First-principles data

crystal	system	method	remark	transition level above valence band of 4H-SiC (+1/0) [eV]	transition level above valence band of 4H-SiC (0/-1) [eV]
V_O with extra F near the SiO2-on-4H-SiC(11-20) interface	a-SiO2 side of interface 1, d = 0.6 Å	HSE06 hybrid DFT	one site in one model; a metastable level; this method missed its lab check	2.90	1.90